Computed values

TaWS2Se2 [#156], +0.75% biaxial strain in the (0001) plane / rVV10 / cell volume per atom: 21.0 Å^3/atom
Mg3NAs [Pnma] / PET-OMat-S (machine-learned potential) / minimum optical phonon frequency ω_min at the Γ point (imaginary modes negative): -28.74 cm⁻¹
rocksalt LiF / r²SCAN (remark: doubtful: it includes the strain energy of another functional's geometry) / heat of formation: -3.13 eV per atom; vs measured: formation enthalpy -616 kJ/mol, or -3.192 eV/atom (298 K)
ordered W0.5Mo0.5N [#194], -0.75% biaxial strain in the (0001) plane / PBE / perpendicular strain ε⊥ along the (0001) normal: 0.418 %
SiC [#187] / rev-vdW-DF2 / heat of formation: 1.13 eV per atom; vs measured: SiC (phase not stated): formation enthalpy -0.325 eV/atom (298 K)
Sn2CdP2 [#99], at 10 GPa / PBE / mean density of states in a window of roughly ±0.2 eV centred on EF: 0.410 states/eV per atom
ordered Mg0.4Hg0.6O [#44] / LAK (remark: doubtful: it includes the strain energy of another functional's geometry) / heat of formation: -1.24 eV per atom
rhombohedral Sb [R-3m], -1% biaxial strain in the (0001) plane / LDA+SOC (remark: doubtful) / mean density of states in a window of roughly ±0.2 eV centred on EF: 0.085 states/eV per atom
Sn [#221] / PBE / Fermi velocity averaged over the Fermi surface: 13.07 10⁵ m/s
Mg2CdZnSe4 [P4/mmm] / PBE / calculated bandgap: 0.00 eV
MgIn3 [Pm-3m] / PBEsol / crystal density: 6.420 g/cc / average nearest-neighbor distance: 3.231 Å / cell parameter a: 4.569 Å / average Mg-site bond length (12 nearest neighbors): 3.231 Å; vs measured: a = 4.6 Å (L1_2 (AuCu3 type))
In5GaN6 [#25] / PBE (remark: doubtful) / Debye temperature derived from elastic moduli: 394.0 K